First-principles data

compound & case & functional & remark & result \\
\hline
interstitial H near the interface of SiO2 on 4H-SiC(1-100) & 2.9 Å into the 4H-SiC from interface 1, bonded to 1 C + 1 Si at charge +1, bonded to 3 Si at charge -1 & TASK & one site in one model; its depth differs with its charge; the same calculation in HSE06 missed its lab check & E(+1/-1) − E$_V$ in terms of the 4H-SiC valence band edge 1.63 eV \\
O vacancy near the (0001)-oriented 4H-SiC/Al$_2$O$_3$ interface & 2.9 Å deep in a-Al$_2$O$_3$ on Si-face 4H-SiC (0001), interface 1, 3 Al neighbours & r2SCAN & one site in one model; includes a wider rearrangement of the stack; not converged with the cell's size; a lower structure may be missing; the same calculation in HSE06 missed its lab check & E(+2/0) − E$_V$ in terms of the 4H-SiC valence band edge 1.31 eV \\